Computed values

PBE+D3(BJ) predicts that WHfS₂Se₂ in P3m1 has a mean density of states in a window of roughly ±0.2 eV centred on E_F of 0.161 states/eV per atom.
PBEsol predicts that SnHfS₄ in Cmmm has a mean density of states in a window of roughly ±0.2 eV centred on E_F of 0.071 states/eV per atom.
PBE predicts that Sn₂Cu₃Pd₃ in R3̄m has a mean density of states in a window of roughly ±0.2 eV centred on E_F of 0.354 states/eV per atom.
PBEsol gives CrCo₂CuO₄ in C2/m (under biaxial strain of +0.5% in the (001) plane) a mean density of states in a window of roughly ±0.2 eV centred on E_F of 0.248 states/eV per atom, a near-E_F spin polarization of 13.68 %, a maximum site-projected spin moment of 3.302 μB, a strain energy of 0.473 meV per atom and a half-trace of the in-plane stress tensor (compression negative) of 1.721 GPa.
WC gives MgTl₃ in P6₃/mmc (-3% strain applied along the [112̄0] axis) (remark: doubtful) a mean density of states in a window of roughly ±0.2 eV centred on E_F of 0.464 states/eV per atom.
PBE predicts that CoPdSi₄ in P4/mmm (under biaxial strain of +2.25% in the (001) plane) has a mean density of states in a window of roughly ±0.2 eV centred on E_F of 0.228 states/eV per atom, a strain energy of 5.251 meV per atom and a half-trace of the in-plane stress tensor (compression negative) of 2.405 GPa.
r2SCAN gives ordered Zr₀.₅Ti₀.₅Sn in Pmn2₁ (under biaxial strain of -0.75% in the (010) plane) a mean density of states in a window of roughly ±0.2 eV centred on E_F of 0.367 states/eV per atom, a strain energy of 0.884 meV per atom and a half-trace of the in-plane stress tensor (compression negative) of -0.929 GPa.
PBE gives rock salt ZrN a mean density of states in a window of roughly ±0.2 eV centred on E_F of 0.328 states/eV per atom and a mean carrier speed at the Fermi energy of 10.29 10⁵ m/s.
SCAN predicts that hcp Mg in P6₃/mmc has a mean density of states in a window of roughly ±0.2 eV centred on E_F of 0.393 states/eV per atom.
PBE predicts that NbO₂ in I4₁/amd (3 GPa) has a mean density of states in a window of roughly ±0.2 eV centred on E_F of 0.249 states/eV per atom.
r2SCAN predicts that Bi2RuFeO6 in R3 (+1% biaxial strain in the (0001) plane) (remark: doubtful: the average over energy may be far from the value at the Fermi level itself, and can even change the other way) has a mean density of states in a window of roughly ±0.2 eV centred on E_F of 0.594 states/eV per atom.
PBEsol predicts that GeInGaS₄ in I4̄m2 has a mean density of states in a window of roughly ±0.2 eV centred on E_F of 0.202 states/eV per atom.